- GaAs (F-43m), Si on As's site at the As core of the 30° Shockley partial, Burgers vector 1/6⟨112⟩, line along ⟨110⟩, glide plane (111), core structure: glide set, with its core atoms paired along the line, one defect per 16.0 Å of line: r2SCAN d_min(Si–X) in bulk, X = any neighboring atom, charge state -1 2.37 Å, q_Löwdin(Si), bulk, defect charge -1 -0.07 e
- cubic wolfram (Im-3m), Si solute substituting for W at the edge dislocation with Burgers vector 1/2⟨111⟩, b = 1/2⟨111⟩, ξ ∥ ⟨112⟩, (110) glide plane, defect repeated periodically every 7.7 Å along the line: PBEsol distance between Si and its closest neighboring atom in the bulk 2.73 Å, Lowdin charge of Si, bulk -0.28 e
- cubic iridium (Fm-3m), Si solute substituting for Ir at the edge dislocation with Burgers vector 1/2⟨110⟩, b = 1/2⟨110⟩, ξ ∥ ⟨112⟩, (111) glide plane, defect repeated periodically every 9.4 Å along the line: PBEsol distance between Si and its closest neighboring atom at the core 2.46 Å, net charge of Si at the dislocation core from Löwdin population analysis -0.23 e, distance of the lowest-energy site from the dislocation core centre 2.9 Å, ΔV/V (Voronoi) of its most favorable site in the clean core -1.8 %
- hexagonal aluminium nitride (P63mc), Si substituting for Al at a mixed (a+c) threading dislocation, b = 1/3⟨11-23⟩, line direction [0001], slip plane (1-100), lowest-energy core found, one defect every 10.0 Å along the line: r2SCAN nearest-neighbor distance of Si at the dislocation core, charge state +1 1.72 Å, net atomic charge of Si at the dislocation core from Löwdin population analysis, charge state +1 1.46 e, distance from the dislocation core center to the most stable site, q = +1 2.6 Å, excess Voronoi volume, in the undecorated dislocation core, of the lowest-energy site for defect charge +1 1.9 %